Calculated properties

Formula & Case & Theory & Remark & Result \\
\hline
CNH(ads) → NH(ads) + C(ads) on the mixed Al/Cu-terminated θ-CuAl$_2$(101) surface & - & harmonic transition-state theory on r2SCAN+rVV10//rev-vdW-DF2 & the same calculation in rev-vdW-DF2 missed its lab check on barriers; the surface itself rearranges & log10 of the reverse reaction rate per site in s⁻¹ at unit coverages and 300 °C -0.4 \\
amorphous phase of HfSiO$_4$ & reaction Hf-O + CH3OH → Hf-OCH3 + H-O of one molecule with one Hf-O bond, at one 1.98 Å bond selected for a low transition-state energy, attacked Hf coordinated by 6 O, leaving O by 1 Si and 1 Hf, Hf–O–Si angle 142° & PBE0-D3(BJ) on r2SCAN+rVV10 geometries & the same calculation in r2SCAN+rVV10 missed its lab check on reaction energies; a learned potential made the glass; other bonds change too; the search is unsure in glasses with a metal; the attacked bond doesn't fully break & energy of reaction from the separated gas molecule and glass, negative when energetically favored -1.07 eV \\
reaction of Si(GeH$_3$)$_2$(OH)–GeH$_3$ (model compound for SiGe) with HF and the H$_3$O⁺ ion that cleaves the Si–Ge linkage in water & with 3 extra water molecules treated explicitly, 1 mol L⁻¹ preassembled etchant, via an associative pathway & LC-ωPBE-D3(BJ)/SMD//B3LYP-D4 & this method missed its lab check; in ωB97M-V/SMD it lies below a neighboring minimum, so is no barrier from that side & ΔG(TS3, 2 H transfers) vs. separated reactants at 25 °C 98.9 kJ/mol \\
amorphous In-Ga-Zn oxide (In:Ga:Zn = 5:1:3) & O atom (bonded to 3 In and 1 Zn; to 2 In and 1 Zn without the defect; 2.75 Å from the defect) at an O vacancy with one H 3.7 Å away (charge +1; as H on metal; the missing O was bonded to 3 In and 1 Zn; the metals nearest to the vacant site are Zn at 1.6 Å, In at 2.1 Å, In at 2.6 Å, Zn at 3.0 Å and In at 3.0 Å) & HSE06 on r2SCAN geometries & such values missed their lab check; a learned potential made the glass & ¹⁷O quadrupole coupling C_Q (eQV_zz/h) -2.41 MHz \\
a Ga vacancy near the interface of HfO2 on GaN(0001) & 4.2 Å into the GaN from interface 2, the N face, (000-1), of GaN against HfO2, at a site bonded to 4 N & r²SCAN & one site in one model; the defect moves or rebonds away from this site; the same calculation in HSE06 missed its lab check & effective correlation energy U_eff at charge state +1 -0.55 eV; effective correlation energy U_eff at charge state 0 0.76 eV \\
clean Ru(0001) & band of the bend of CH bonded to two C and two Ru (mixed with the bend of CH bonded to two C and Ru; the higher in wavenumber of 2 such; one mode per cell) at the reacting site before the step C5H5* → C5H4* + H* (earlier: Cp is adsorbed alone), cell area 1.0 nm² & PBEsol & not checked against measurements & infrared band strength per cell for out-of-plane polarisation 0.3 km/mol \\
N_O near the SiO$_2$/Si$_3$N$_4$ interface & distance to interface 2 = 5.2 Å, in a-SiO$_2$, Si coordination number 2 & HSE06 & one site in one model; not converged with the cell's size; this method missed its lab check; includes rebonding & charge transition level above the a-Si$_3$N$_4$ VBM for 0 → -1, at the fixed geometry of the initial charge state 2.92 eV; Franck-Condon shift in the final state of the 0 → -1 charge transition 2.08 eV; mass-weighted structural difference between the equilibrium geometries in charge states 0 and -1 13.6 amu^½ Å \\
Si(CH3)2(OC(CH3)(CHC(CH3)(O))) adsorbed on Cu(111) & - & rev-vdW-DF2 & this method missed its lab check & ΔE$_f$ [CH$_4$(g)/H$_2$O(g)/SiH$_4$(g)/H$_2$(g) reference] 4.44 eV \\
P transport along the Σ7 symmetric tilt grain boundary of fcc Ir (boundary plane (321), tilt axis [$\bar{1}$11]) & - & RPBE & the same calculation in r2SCAN missed its lab check & activation energy for migration of the P–vacancy pair on Ir sites along [$\bar{1}$11] 1.19 eV; activation energy for migration of the P–vacancy pair on Ir sites along [1$\bar{4}$5] 1.36 eV; P interstitial(cy) migration barrier along [$\bar{1}$11] 1.53 eV; P interstitial(cy) migration barrier along [1$\bar{4}$5] 2.26 eV \\
bond scission step MoN(PF$_3$)* → Mo(PF$_3$)* + N* on the Mo/N-terminated (001) facet of β-Mo$_2$N & - & harmonic transition-state theory on optB88-vdW//rev-vdW-DF2 & the same calculation in rev-vdW-DF2 missed its lab check on barriers; a ligand is bound by another atom than usual & log₁₀ of the forward rate constant k$_f$ (s⁻¹) at 200 °C 3.7; log₁₀ of the forward rate constant k$_f$ (s⁻¹) at 300 °C 5.3; log₁₀ of the forward rate constant k$_f$ (s⁻¹) at 400 °C 6.4 \\
ferroelectric orthorhombic HfO$_2$ & N$_{\mathrm{O}}$-Al$_{\mathrm{Hf}}$, defect charge +3, O site with CN = 3, C1 point symmetry & HSE06 at r2SCAN's lattice & - & average N–O bond length over 2 bonds to the defect N 1.331 Å; average Al–O bond length over 3 bonds to the defect Al 1.824 Å \\
GaN & Mn$_{\mathrm{Ga}}$-Li$_{\mathrm{Ga}}$, charge -2, spin 2, about Cs symmetry, nucleus: Mn with 4 N at 1.85 to 2.04 Å, part of the defect and with the most spin & r2SCAN on HSE06 geometries & transition-metal guests' couplings missed their lab check; the orbital term is left out, and may be large & isotropic ⁵⁵Mn HFC a$_{iso}$ -78.3 MHz; uniaxial hyperfine parameter b of manganese-55 (defined by A∥ = a + 2b) -20.0 MHz \\